First-principles data

1. SiF$_{2}$(NH$_{2}$)(NHSiH$_{3}$) + H$_{3}$PO$_{4}$ → SiH$_{3}$(NH$_{2}$) + SiF$_{2}$(NH$_{2}$)(OP(O)(OH)$_{2}$) in aqueous solution, 1 M undissociated species in pure water, implicit solvent only: ωB97M-V/C-PCM//B3LYP-D4 (remark: checked against only a few measurements) Gibbs energy of reaction at 25 °C -22.7 kJ/mol
2. NH$_{2}$/NH-terminated amorphous Si$_{3}$N$_{4}$ (4.3 NH$_{2}$/nm², 4.3 NH/nm²), reaction N-H* + HfCl4 → N-HfCl3* + HCl at a full inhibitor layer of trichloro(propyl)silane (bound by Si(nPr)Cl3 + H* → SiC3H7Cl2* + HCl; 2.6 per nm²), slab cell with a surface area of 1.16 nm²: r2SCAN+rVV10 (remark: an unconfirmed saddle; one patch of a glass that a learned potential made; the slab has a lower form) Bader charge of the reacting H atom at the transition state 0.43 e, Bader charge of the reacting Hf atom at the transition state 2.45 e, Bader charge of the reacting Cl atom at the transition state -0.59 e
3. Cu in place of one W atom in the top plane of the W(100) surface: r2SCAN+rVV10 on rescaled rev-vdW-DF2 geometries (remark: the same calculation in rev-vdW-DF2 missed its lab check on pure metals; a whole plane shifted sideways, so it may depend on the slab's size) substitution energy (Cu taken from solid Cu, W returned to solid W) -0.30 eV, segregation energy (from the like site 4.6 Å deep, negative if this site is favored) -2.07 eV
4. the (11-23)[1-100] symmetric tilt grain boundary in hcp Ru: RPBE (remark: not checked against measurements) work of separation 4.28 J/m²
5. N on O's site in amorphous Ga-Zn oxide (Ga:Zn = 5:1), charge -1, as a nitride ion, with N bonded to Ga at 1.87 Å, Ga at 1.89 Å, Zn at 1.93 Å, Zn at 2.00 Å: r2SCAN meta-GGA (remark: a learned potential made the glass) highest harmonic wavenumber of the defect's atoms, with the host held 753 cm-1, Bader charge of that N -1.59 e
6. O vacancy decorated with 2 H atoms near the amorphous Al$_{2}$O$_{3}$/amorphous InGa$_{3}$Zn$_{2}$O$_{8}$ interface, z = 0.4 Å into amorphous Al$_{2}$O$_{3}$, with z = 0 at interface 2: r2SCAN meta-GGA (remark: one site in one model; not checked against measurements) binding energy (positive if bound) relative to 2 free H atoms (charge +1 before and after) 3.67 eV
7. amorphous Ga$_{2}$O$_{3}$, O atom (bonded to 3 Ga; 3.93 Å from the defect) at interstitial H (charge -1; as a hydroxyl; nearest metals Ga at 2.4 Å, Ga at 2.4 Å, Ga at 2.5 Å, Ga at 2.8 Å and Ga at 3.2 Å): r2SCAN meta-GGA (remark: such values missed their lab check; a learned potential made the glass; metals trap two of the electrons, and in HSE06 such forms are almost never as stable as charge +1; includes a lasting rearrangement of the glass) quadrupole coupling C_Q of ¹⁷O 5.16 MHz, field-gradient asymmetry η 0.03
8. otherwise H-passivated (110) surface of Si, band of the bend of H bonded to two Si (one mode per cell) at the reacting site after the step SiH3* → SiH* + H2(g) (at two bonded surface atoms (Ge-SiH3 and Ge-H)), A$_{cell}$ = 1.3 nm²: r2SCAN+rVV10 (remark: the product may have lower forms) harmonic wavenumber 681 cm-1, harmonic wavenumber with D in place of H 489 cm-1
9. the aqueous equilibrium [Cr(H2O)6]³⁺ + F⁻ ⇌ [CrF(H2O)5]²⁺ + H2O: PBE0-D3(BJ)/SMD//B3LYP-D4 with no outer waters (remark: the same calculation in ωB97M-V/SMD missed its lab check; the method's mean absolute error on like measurements is 8.8 log units) log10 of the binding constant at 25 °C 24.6
10. gas-phase dissociation Hnacnac⁺ → CH3NHC(CH2)CHC(CH3)NCH3 + H⁺, parent molecule: N,N'-dimethyl-2,4-pentanediimine (enamine): ωB97M-V//ωB97X-D3(BJ) (remark: not checked against measurements) dissociation energy at 0 K 10.33 eV
11. gaseous In(OEt), name: ethoxoindium: ωB97X-D3(BJ) Hirshfeld charge on the In atom 0.36 e, Hirshfeld charge on the ethoxo ligand -0.36 e
12. HfO2 (Pca21), Y on Hf's site, net spin 2 μB at charge +1 and 1 μB at charge 0: DD-r2SCAN (remark: the same atoms are lower as another defect; such values missed their lab check) vertical emission energy if radiative (electron capture at charge +1) 4.64 eV, vertical photoionization energy (hole release from charge +1) 2.23 eV